DFT results

DFT-PBEsol gives Co (P63/mmc) (in uniaxial strain normal to (11-20), lateral lattice held) a spacing of the Co-Co neighbours stretched most by the load at 0% strain in tension of 2.457 Å, a spacing of the Co-Co neighbours stretched most by the load at 1.2% strain in tension of 2.487 Å, a spacing of the Co-Co neighbours stretched most by the load at 3% strain in tension of 2.531 Å, a spacing of the Co-Co neighbours stretched most by the load at 6% strain in tension of 2.605 Å and a spacing of the Co-Co neighbours stretched most by the load at 9% strain in tension of 2.678 Å.